{"formula": "RbAmPS4", "sg": "P21/m", "xc": "r2SCAN+rVV10", "site-projected magnetic moment of Am [μ_B]": 6.48}
{"formula": "ZnPaF6", "sg": "Fm-3m, no. 225", "xc": "r2SCAN", "site-projected magnetic moment of Pa [μ_B]": 0.80}
{"formula": "Mg2MnPt9", "sg": "P4/mmm", "xc": "r2SCAN", "site-projected magnetic moment of Mn [μ_B]": 4.04}
{"formula": "Fe3Co", "sg": "Pmma, no. 51", "xc": "r2SCAN", "site-projected magnetic moment of Co [μ_B]": 1.98}
{"formula": "MoFeNi6", "sg": "P4/mmm", "xc": "r2SCAN", "site-projected magnetic moment of Mo [μ_B]": 0.40, "site-projected magnetic moment of Fe [μ_B]": 3.28}
{"formula": "SrPuBr6", "sg": "R-3, no. 148", "xc": "r2SCAN+rVV10", "site-projected magnetic moment of Pu [μ_B]": 4.03, "site-projected magnetic moment of Br [μ_B]": -0.04}
{"formula": "V2FeB2", "sg": "Immm, no. 71", "xc": "r2SCAN", "site-projected magnetic moment of V [μ_B]": 0.08, "site-projected magnetic moment of Fe [μ_B]": 1.77}
{"formula": "Ca4ZnCoSi4O14", "sg": "P-4, no. 81", "xc": "r2SCAN+U", "site-projected magnetic moment of Co [μ_B]": 2.50}
{"formula": "Nb4VSn2", "sg": "R-3m, no. 166", "xc": "r2SCAN", "site-projected magnetic moment of V [μ_B]": 1.61}
{"formula": "Ca2Rh3Ir", "sg": "R-3m, no. 166", "xc": "r2SCAN", "site-projected magnetic moment of Rh [μ_B]": 0.17, "site-projected magnetic moment of Ir [μ_B]": 0.28}
{"formula": "U2Pu3O10", "sg": "C2/m, no. 12", "xc": "r2SCAN+U", "site-projected magnetic moment of U [μ_B]": 1.56}
{"formula": "Sc9In2Al", "sg": "P4/mmm, no. 123", "xc": "r2SCAN", "site-projected magnetic moment of In [μ_B]": -0.07, "site-projected magnetic moment of Al [μ_B]": -0.06}
{"formula": "BaVSe2S", "sg": "Amm2", "xc": "r2SCAN", "site-projected magnetic moment of V [μ_B]": 1.30, "site-projected magnetic moment of S [μ_B]": -0.12}
{"formula": "Cr2VI6", "sg": "C2/m, no. 12", "xc": "r2SCAN+U+rVV10", "site-projected magnetic moment of Cr [μ_B]": 3.76, "site-projected magnetic moment of V [μ_B]": 2.68}
{"formula": "MoCrNi14", "sg": "P4/mmm", "xc": "r2SCAN", "site-projected magnetic moment of Cr [μ_B]": -2.65}
{"formula": "Rb2LiCmBr6", "sg": "Fm-3m, no. 225", "xc": "r2SCAN+rVV10", "Cm magnetic moment [μ_B]": 6.71}
{"formula": "C10H8N4O6V", "sg": "P21, no. 4", "xc": "r2SCAN+rVV10", "site-projected magnetic moment of V [μ_B]": 0.62}
{"formula": "Ac2UNpO8", "sg": "P-1", "xc": "r2SCAN", "site-projected magnetic moment of U [μ_B]": 0.88, "site-projected magnetic moment of Np [μ_B]": 1.83}
{"formula": "Rb2PaNp2Se6", "sg": "C2/m, no. 12", "xc": "r2SCAN+rVV10", "site-projected magnetic moment of Pa [μ_B]": 1.01, "site-projected magnetic moment of Np [μ_B]": 3.73}
{"formula": "LiSr3PtO6", "sg": "R-3c, no. 167", "xc": "r2SCAN", "site-projected magnetic moment of Pt [μ_B]": 0.32, "site-projected magnetic moment of O [μ_B]": 0.09}
{"formula": "Fe2Co3Si", "sg": "Cmmm, no. 65", "xc": "r2SCAN", "site-projected magnetic moment of Fe [μ_B]": 3.11}
{"formula": "Ba2UTiTe7", "sg": "Pnma", "xc": "r2SCAN+rVV10", "site-projected magnetic moment of U [μ_B]": 2.31, "site-projected magnetic moment of Ti [μ_B]": 0.27}
{"formula": "Ce2Co15Ga2", "sg": "R-3m", "xc": "r2SCAN", "site-projected magnetic moment of Ce [μ_B]": -0.84, "site-projected magnetic moment of Ga [μ_B]": -0.04}
{"formula": "VMn6Al5", "sg": "Immm, no. 71", "xc": "r2SCAN", "site-projected magnetic moment of V [μ_B]": -1.93}